Calculated properties

crystal; case; functional; remark; conduction band minimum below the vacuum level [eV]
GeSSe; 2D slab; MS-PBEl; doubtful; 3.78